Simulation summary

- tetragonal TiPtNi<sub>2</sub>Ge<sub>2</sub> in P4mm, tetragonal: PET-OMat-S (machine-learned potential) shear modulus (Hill average) 49.10 GPa, Young's modulus (Hill average) 133.8 GPa, elastic constant C11 200.7 GPa, elastic constant C12 127.0 GPa, elastic constant C13 138.8 GPa, elastic constant C33 262.6 GPa